Computed values

| Compound | System | Functional | Remark | Harmonic frequency [cm-1] |
|---|---|---|---|---|
| clean β-Si3N4(0001) slab | band of the N-C stretch of CH2 bonded to C and N (mixed with the rock of CH3 bonded to C; the 2nd highest in wavenumber of 4 such; one mode per cell) at the reacting site after the step Hf(NEtMe)4 → Hf(NEtMe)3* + NEtMe*, 1.5 nm² supercell | r2SCAN+rVV10 | such values missed their lab check in r2SCAN+rVV10; the product may have lower forms | 1029 |
| α-cristobalite SiO2(101) with a single-silanol density of 4.9 nm⁻² | band of the Hf-N stretch of N bonded to two C, Hf and Zn (mixed with the skeletal bend at N bonded to two C, Hf and Zn; skeletal bend at Zn bonded to N and three O; one mode per cell) at the reacting site after the step Zn-O-H* + Hf(NMe2)4 → Zn-O-Hf(NMe2)3* + HNMe2 (earlier: ZnMe2 binds at O-H and loses Me as CH4, then H2O replaces the grafted group's Me with OH, releasing CH4), 1.6 nm² supercell | rev-vdW-DF2 | such values missed their lab check in r2SCAN+rVV10; the product may have lower forms | 480 |